C6N6O3 (P21); HISS; calculated band gap Eg 4.2 eV